Simulation summary

| formula | symmetry | case | functional | remark | result |
|---|---|---|---|---|---|
| amorphous HfF4 | - | reaction Hf(acac)2* + 2 F* → Hf vacancy + HfF2(acac)2(g) at a top Hf atom (originally bonded to 6 F), 1.39 nm² cell | HSE06-D3(BJ)//r²SCAN+rVV10 | not checked against measurements; a state may be metastable; one site of one small amorphous model | desorption energy of the volatile etch product 3.38 eV |
| amorphous InGaZnO4 of low density (5.53 g/cm³) | - | O atom (bonded to 2 In, 1 Ga and 1 Zn at 1.86 to 2.22 Å), defect-free, quenched sample 3 | r²SCAN with semicore states | such values missed their lab check; a learned potential made the glass | C_Q (e²qQ/h) of ¹⁷O -3.36 MHz |
| AlCl3 adsorbed on an α-cristobalite SiO2(101) slab carrying 4.9 Si-H per nm² | - | coverage 0.61 per nm², intact | CCSD(T)-corrected RPA+rSE//r²SCAN+rVV10 | not checked against measurements; counts from the monomer, though the vapour can be largely dimers | adsorption energy, negative when adsorption is favourable -0.90 eV |
| MoI2 on O-precovered Mo(110) (6.2 O/nm²) | - | 1.12 nm² cell | rev-vdW-DF2 | the layer rearranges into a higher form than its reference, and a lower one may exist | sum of net atomic Bader charges over the adsorbate -0.51 e; adsorbate-induced work function change -0.60 eV; highest-frequency harmonic mode of the adsorbate 204 1/cm |
| ZnO, layered hexagonal, buckling suppressed by constraint, cation-site dopants Li (25%) and Sc (25%) | - | stress-free, one quasi-random Zn24Li12Sc12O48 cell | HSE06 on r²SCAN+rVV10 geometries | not checked against measurements | total energy relative to the wurtzite structure 4.5 meV per formula unit |
| lattice diffusion of Ge in fcc Al | - | - | PBEsol | the same calculation in r2SCAN missed its lab check | total activation energy for diffusion 1.29 eV |
| HfCu2P2 | P-3m1 | r2SCAN structure | r2SCAN | - | areal ballistic conductance for transport normal to the (0001) plane 0.186 ×10¹⁵ S/m²; areal ballistic conductance for transport normal to the (10-10) plane 0.147 ×10¹⁵ S/m²; areal ballistic conductance for transport normal to the (11-20) plane 0.143 ×10¹⁵ S/m²; areal ballistic conductance for transport normal to the (10-11) plane 0.154 ×10¹⁵ S/m² |
| gas-phase reaction [GaFCl2]2 → 2 GaFCl2 | - | - | a collision-limit estimate on CCSD(T)//PBE0-D3(BJ) | not checked against measurements | log10(k∞,max/s⁻¹) at 200 °C 1.7; log10(k∞,max/s⁻¹) at 300 °C 4.8; log10(k∞,max/s⁻¹) at 400 °C 7.0 |